We ran TASK on r2SCAN geometries on Si_Sn-doped Zn2SnO4 (P4122) at 6.25% Sn-site occupancy, 7.7×10²⁰ cm⁻³ (regularly spaced neutral dopants, constrained to the pristine r2SCAN cell, no SO coupling) (remark: not checked against measurements) and found that its shift of the valence band maximum on doping, referenced to the host atomic cores is 0.015 eV, its Bloch character retained by the valence band edge is 98 %, its Si-projected weight of the valence-band edge is 0.0 %, its shift of the conduction band minimum on doping, referenced to the host atomic cores is 0.022 eV, its Bloch character retained by the conduction band edge is 100 % and its Si share of the CB edge is 0.5 %.
We ran r²SCAN on Al-doped wurtzite CdS (P6₃mc) with Al on 1.39% of the Cd sites (2.8×10²⁰ cm⁻³) (periodic dopant array, charge state q = 0, cell fixed to the undoped r2SCAN+rVV10 lattice, no SOC) (remark: not checked against measurements) and found that its shift of the valence band maximum on doping, referenced to the host atomic cores is -0.028 eV, its Bloch character retained by the valence band edge is 97 %, its Al-projected weight of the valence-band edge is 0.0 %, its shift of the conduction band minimum on doping, referenced to the host atomic cores is -0.033 eV, its Bloch character retained by the conduction band edge is 99 % and its Al share of the CB edge is 0.5 %.
We ran TASK on r2SCAN geometries on 1.5×10²¹ cm⁻³ Pb-doped Si3Ge (P-4m2 host, Ge-site dopant fraction 12.5%) (non-SOC calculation, ordered alloy host at its undoped r2SCAN lattice constants, periodic neutral impurity array) (remark: not checked against measurements) and found that its shift of the valence band maximum on doping, referenced to the host atomic cores is 0.110 eV, its Bloch character retained by the valence band edge is 95 %, its Pb-projected weight of the valence-band edge is 7.8 %, its shift of the conduction band minimum on doping, referenced to the host atomic cores is -0.131 eV, its Bloch character retained by the conduction band edge is 92 % and its Pb share of the CB edge is 9.6 %.
We ran HSE06 on r2SCAN geometries on rutile GeO2 (P42/mnm) with Sn/(Sn+Ge) = 6.25% (2.2×10²¹ cm⁻³) (regularly spaced neutral dopants, constrained to the pristine r2SCAN cell, no SO coupling) (remark: not checked against measurements) and found that its shift of the valence band maximum on doping, referenced to the host atomic cores is -0.024 eV, its Bloch character retained by the valence band edge is 99 %, its Sn-projected weight of the valence-band edge is 0.0 %, its shift of the conduction band minimum on doping, referenced to the host atomic cores is 0.118 eV, its Bloch character retained by the conduction band edge is 99 % and its Sn share of the CB edge is 3.2 %.
We ran TASK on r2SCAN geometries on diamond (space group Fd-3m) doped with 3.12 at.% substitutional tin on carbon sites (5.5×10²¹ atoms/cm³) (regularly spaced neutral dopants, constrained to the pristine r2SCAN cell, no SO coupling) (remark: not checked against measurements) and found that its shift of the valence band maximum on doping, referenced to the host atomic cores is 0.795 eV, its Bloch character retained by the valence band edge is 64 %, its Sn-projected weight of the valence-band edge is 16 %, its shift of the conduction band minimum on doping, referenced to the host atomic cores is 0.035 eV, its Bloch character retained by the conduction band edge is 81 % and its Sn share of the CB edge is 6.8 %.
We ran HSE06 on r2SCAN geometries on MgZnO2:Cl (space group Pmc2₁) with Cl substituting 6.25% of O, [Cl_O] = 2.6×10²¹ cm⁻³ (ordered alloy, periodic array of neutral dopants, site beside 2 Mg and 2 Zn, at the undoped r2SCAN lattice, site symmetry m, no spin-orbit coupling) (remark: not checked against measurements; another form is close in energy, and other methods may prefer it) and found that its shift of the valence band maximum on doping, referenced to the host atomic cores is -0.130 eV, its Bloch character retained by the valence band edge is 90 %, its Cl-projected weight of the valence-band edge is 1.5 %, its shift of the conduction band minimum on doping, referenced to the host atomic cores is -0.215 eV, its Bloch character retained by the conduction band edge is 97 % and its Cl share of the CB edge is 3.2 %.
When 2H-MoS2 (P63/mmc) with a substitutional Re_Mo density of 7.7×10²⁰ cm⁻³ (4.17% of the Mo sublattice) (layered bulk, neutral dopants in a periodic supercell, undoped r2SCAN+rVV10 lattice parameters, without SOC) is calculated with LAK on r2SCAN+rVV10 geometries (remark: not checked against measurements), the shift of the valence band maximum on doping, referenced to the host atomic cores is -0.038 eV, the Bloch character retained by the valence band edge is 99 %, the Re-projected weight of the valence-band edge is 2.3 %, the shift of the conduction band minimum on doping, referenced to the host atomic cores is -0.043 eV, the Bloch character retained by the conduction band edge is 95 % and the Re share of the CB edge is 7.1 %.
We ran HSE06 on r2SCAN geometries on cubic SrTiO3 (Pm-3m) with Sn at 12.5% of the Ti positions and a dopant density of 2.1 × 10²¹ /cm³ (regularly spaced neutral dopants, constrained to the pristine r2SCAN cell, no SO coupling) (remark: not checked against measurements; forms that distort the whole host were lower) and found that its shift of the valence band maximum on doping, referenced to the host atomic cores is -0.063 eV, its Bloch character retained by the valence band edge is 100 %, its Sn-projected weight of the valence-band edge is 0.0 %, its shift of the conduction band minimum on doping, referenced to the host atomic cores is 0.079 eV, its Bloch character retained by the conduction band edge is 61 % and its Sn share of the CB edge is 0.0 %.
When Zn2SnO4 (P4122) with Ti on 25% of the Sn sites (3.1×10²¹ cm⁻³) (periodic array of neutral dopants, at the undoped r2SCAN lattice, no spin-orbit coupling) is calculated with HSE06 on r2SCAN geometries (remark: not checked against measurements), the shift of the valence band maximum on doping, referenced to the host atomic cores is 0.025 eV, the Bloch character retained by the valence band edge is 96 %, the Ti-projected weight of the valence-band edge is 0.4 %, the shift of the conduction band minimum on doping, referenced to the host atomic cores is 0.336 eV, the Bloch character retained by the conduction band edge is 91 % and the Ti share of the CB edge is 1.2 %.
When heavily germanium-doped BAs (F-43m, 1.1×10²¹ dopant atoms/cm³ on 3.12% of the boron sites) (regularly spaced neutral dopants, constrained to the pristine r2SCAN cell, no SO coupling) is calculated with LAK on r2SCAN geometries (remark: not checked against measurements), the shift of the valence band maximum on doping, referenced to the host atomic cores is -0.031 eV, the Bloch character retained by the valence band edge is 99 %, the Ge-projected weight of the valence-band edge is 2.0 %, the shift of the conduction band minimum on doping, referenced to the host atomic cores is -0.117 eV, the Bloch character retained by the conduction band edge is 97 % and the Ge share of the CB edge is 5.1 %.
When F-substituted In2O3 (Ia-3, 1.04% of O atoms replaced, dopant density 4.8×10²⁰ cm⁻³) (regularly spaced neutral dopants, constrained to the pristine r2SCAN cell, no SO coupling) is calculated with LAK on r2SCAN geometries (remark: not checked against measurements), the shift of the valence band maximum on doping, referenced to the host atomic cores is -0.013 eV, the Bloch character retained by the valence band edge is 98 %, the F-projected weight of the valence-band edge is 0.0 %, the shift of the conduction band minimum on doping, referenced to the host atomic cores is -0.038 eV, the Bloch character retained by the conduction band edge is 99 % and the F share of the CB edge is 0.2 %.
When heavily zinc-doped GaP (F-43m, 1.5×10²¹ dopant atoms/cm³ on 6.25% of the gallium sites) (regularly spaced neutral dopants, constrained to the pristine r2SCAN cell, no SO coupling) is calculated with LAK on r2SCAN geometries (remark: not checked against measurements), the shift of the valence band maximum on doping, referenced to the host atomic cores is 0.156 eV, the Bloch character retained by the valence band edge is 96 %, the Zn-projected weight of the valence-band edge is 3.9 %, the shift of the conduction band minimum on doping, referenced to the host atomic cores is 0.125 eV, the Bloch character retained by the conduction band edge is 99 % and the Zn share of the CB edge is 2.0 %.
We ran LAK on r2SCAN geometries on rutile GeO2 (P42/mnm) with Hf/(Hf+Ge) = 6.25% (2.2×10²¹ cm⁻³) (regularly spaced neutral dopants, constrained to the pristine r2SCAN cell, no SO coupling) (remark: not checked against measurements) and found that its shift of the valence band maximum on doping, referenced to the host atomic cores is -0.018 eV, its Bloch character retained by the valence band edge is 99 %, its Hf-projected weight of the valence-band edge is 0.1 %, its shift of the conduction band minimum on doping, referenced to the host atomic cores is 0.300 eV, its Bloch character retained by the conduction band edge is 91 % and its Hf share of the CB edge is 0.8 %.
We ran TASK on r2SCAN geometries on AlAs (F-43m) with C on 1.56% of the Al sites (3.4×10²⁰ cm⁻³) (periodic array of neutral dopants, at the undoped r2SCAN lattice, no spin-orbit coupling) (remark: not checked against measurements) and found that its shift of the valence band maximum on doping, referenced to the host atomic cores is 0.016 eV, its Bloch character retained by the valence band edge is 99 %, its C-projected weight of the valence-band edge is 0.3 %, its energy of the minority-spin valence band edge relative to the majority-spin edge is 0.009 eV, its shift of the conduction band minimum on doping, referenced to the host atomic cores is -0.018 eV and its Bloch character retained by the conduction band edge is 93 %.
We ran r²SCAN on Zn2SnO4 (P4122) with Sb replacing 6.25% of the Zn atoms, i.e. 1.5×10²¹ Sb atoms per cm³ (periodically repeated neutral dopants, site with 4 O neighbors and point symmetry 2, r2SCAN lattice constants of the pristine host, no SOC) (remark: not checked against measurements) and found that its shift of the valence band maximum on doping, referenced to the host atomic cores is -0.057 eV, its Bloch character retained by the valence band edge is 95 %, its Sb-projected weight of the valence-band edge is 0.1 %, its shift of the conduction band minimum on doping, referenced to the host atomic cores is 0.581 eV, its Bloch character retained by the conduction band edge is 57 % and its Sb share of the CB edge is 12 %.
We ran LAK on r2SCAN geometries on MgZnO2:W (space group Pmc2₁) with W substituting 6.25% of Zn, [W_Zn] = 1.3×10²¹ cm⁻³ (ordered alloy, periodic array of neutral dopants, at the undoped r2SCAN lattice, site symmetry 1, no spin-orbit coupling) (remark: not checked against measurements; another form is close in energy, and other methods may prefer it) and found that its shift of the valence band maximum on doping, referenced to the host atomic cores is -0.058 eV, its Bloch character retained by the valence band edge is 83 %, its W-projected weight of the valence-band edge is 0.1 % and its energy of the minority-spin valence band edge relative to the majority-spin edge is 0.004 eV.